Simulation summary

At the HSE level, a V_Si-3H complex near the HfO$_2$/Si(001) interface (3.1 Å into the Si from interface 1, the upper (001) face of Si against HfO2) (remark: one site in one model; includes a wider rearrangement of the stack; its rebonding leaves an atom further out short of a bond; not checked against measurements) shows a binding energy (positive if bound) relative to 3 separate atoms of interstitial H 7.9 Å into the Si (Fermi level at the VBM of Si) of 2.95 eV and a binding energy (positive if bound) relative to 3 separate atoms of interstitial H 7.9 Å into the Si (Fermi level at mid-gap of Si) of 5.49 eV.